formula & space group & method & remark & highest phonon wavenumber at q = 0 (without LO–TO splitting) [1/cm] \\
\hline
Ti2MoNi & P4/mmm & MACE-MPA-0 (machine-learned potential) & without LO-TO splitting & 277 \\
Hf5Ir & C2/m & PET-MAD-S 1.6 (machine-learned potential) & without LO-TO splitting & 162 \\